Calculated properties

When H_i near the HfO2/SiO2/Si0.75Ge0.25(001) interface (Si0.75Ge0.25 strained to Si) (1.4 Å into the amorphous SiO2 from interface 4, the lower (001) face of Si0.75Ge0.25 against SiO2, bonded to 1 Si at charge +1, bonded to 1 Si at charge -1) is calculated with r²SCAN (remark: one site in one model; shallow levels aren't counted; its rebonding leaves an atom further out short of a bond), the preferred charge state in the p-type limit (Fermi level at the Si0.75Ge0.25 VBM) is 1 e and the equilibrium charge state with EF at the conduction band edge of Si0.75Ge0.25 is -1 e.
When a silicon vacancy near the interface between SiO2 and Si0.75Ge0.25(110) strained to the Si lattice (6.5 Å into the Si0.75Ge0.25 from interface 2, at a site bonded to 2 Ge + 2 Si) is calculated with TASK (remark: one site in one model; shallow levels aren't counted), the preferred charge state in the p-type limit (Fermi level at the Si0.75Ge0.25 VBM) is 0.00 e and the equilibrium charge state with EF at the conduction band edge of Si0.75Ge0.25 is -1 e.